Task: estimate the DD-r2SCANH result for CsPb₂F₅ (space group I4/mmm, no. 139).
Answer: calculated widest band gap in the vicinity of the Fermi level 6.478 eV and calculated energy of the lowest unoccupied state relative to the highest occupied state 6.478 eV

Task: estimate the r²SCAN result for the point defect Pb_Hf (8-fold site) in Hf₅Ge₃ (space group P6₃/mcm, no. 193) (on 1 of 20 sublattice sites).
Answer: lattice parameter along the a axis 7.983 angstrom, cell length c 5.550 angstrom, ⟨d⟩ from the doped site to its 8 NNs 2.900 angstrom and change in average atomic volume 1.488 %

Task: estimate the HSE06 result for an AgCuZn₂(1 0 0) slab (space group I4̄m2, no. 119) (9.3 Å slab).
Answer: calculated E_gap 0.00 eV

Q: What does PBEsol give for the point defect Sn_Ga (site 1 of 3) in Y₂Cu₃InGa₄ (space group C222, no. 21) (on 1 of 12 sublattice sites)?
A: The average DOS within approximately ±0.4 eV of the Fermi level is 0.346 states/eV per atom.

Q: What does MACE-MPA-0 (machine-learned potential) give for FeCo5Pd2 (space group P3m1)?
A: The lowest optical phonon frequency at Γ (imaginary shown as negative) is 41.30 1/cm.

Q: What does r2SCAN+SOC give for the (11-20) surface of LuPtP (space group P-6m2) (6.1 Å film)?
A: The electron work function is 4.25 eV.

Task: estimate the PBEsol result for a neutral Al vacancy (next to 1 N) in Al3N2As (space group P63mc) (48-atom cell).
Answer: average DOS within approximately ±0.4 eV of the Fermi level 0.093 states/eV per atom

Q: What does r2SCAN+D3(BJ)-ATM+SOC give for a neutral Sc-on-Lu antisite in YLuSc2O6 (space group R3) (40-atom cell, from the pure elements) (remark: doubtful: it includes the strain energy of another functional's geometry)?
A: The formation energy is 0.19 eV.

Q: What does HSE06 give for Ag substituting for Cd (site 2 of 2) in Cd2ZnSe3 (space group P3m1) (1 in 8) (remark: doubtful: it includes the strain energy of another functional's geometry)?
A: The substitution energy is 2.08 eV.

Q: What does r²SCAN give for the (100) surface of Ag3AsSe4 (space group Pmn21) (4.0 Å film)?
A: The electron affinity is 4.68 eV.

Task: estimate the HSE06+D3 result for CdAlCl₄ (space group P1̄, no. 2).
Answer: average volume per atom 29.3 Å³ per atom

Task: estimate the r²SCAN result for a CoNi₂Sn₄(0 0 1) slab (space group C2/m, no. 12) (15.0 Å slab).
Answer: surface energy σ 0.91 J m⁻²

Q: What does PBEsol give for a Pt₂PdNi₆(1 0 0) slab (space group P4₂/mnm, no. 136) (7.7 Å slab)?
A: The net magnetic moment μ is 0.65 μB per atom.

Task: estimate the optB88-vdW result for a GeSiC(0 1 0) slab (space group Cm, no. 8) (8.3 Å slab) (remark: doubtful: the cell may not be fully relaxed).
Answer: electron work function 4.65 eV

Q: What does r²SCAN give for Pd₂Au₈InSn (space group P1̄, no. 2)?
A: The average DOS within approximately ±0.4 eV of the Fermi level is 0.304 states/eV per atom and the ΔE_mix vs. C2/m PdAu₄In and C2/m PdAu₄Sn is -0.981 meV atom⁻¹.

Q: What does PBEsol give for Cl substituting for F in K2PdF4 (space group P4/mmm) (1 in 16)?
A: The substitution energy is 1.48 eV.